[B3LYP-D4/C-PCM] first transition state in the aqueous cleavage of the Ge-H bond of GeH(SiH3)F-H (a cluster model of SiGe) by F⁻, 3 further explicit waters, etchant at 1 mol/L, associative path; at this point: Ge-O forms and 2 H transfers: Ge–H(leaving group) distance = 1.539 Å, magnitude of the imaginary frequency ν‡ = 660 cm⁻¹, bond-forming Ge–O distance = 2.105 Å, angle of the bond being formed to the leaving-group bond = 90 °
[B3LYP-D4/C-PCM] first transition state in the aqueous cleavage of the Ge-H bond of Ge(OH)3-H by OH⁻, 3 further explicit waters, etchant at 1 mol/L, associative path; at this point: Ge-O forms and H transfer: Ge–H(leaving group) distance = 1.530 Å, magnitude of the imaginary frequency ν‡ = 592 cm⁻¹, bond-forming Ge–O distance = 2.254 Å, angle of the bond being formed to the leaving-group bond = 83 °
[B3LYP-D4/C-PCM] the transition state in the aqueous cleavage of the Ge-H bond of GeH(GeH3)2-H (a cluster model of germanium) by water, 2 further explicit waters, in pure water, direct path with no adduct; at this point: Ge-O forms, Ge-H breaks and H transfer: Ge–H(leaving group) distance = 1.633 Å, magnitude of the imaginary frequency ν‡ = 91 cm⁻¹, bond-forming Ge–O distance = 2.493 Å, angle of the bond being formed to the leaving-group bond = 176 °
[PBE0-D3(BJ)] gaseous GeH2Cl2: Ge-H bond length (central atom to ligand) = 1.519 Å, Ge-Cl bond length (central atom to ligand) = 2.137 Å, intrinsic atomic orbital charge on the central Ge = 0.78 e, Bader partial charge on the Ge centre = 1.70 e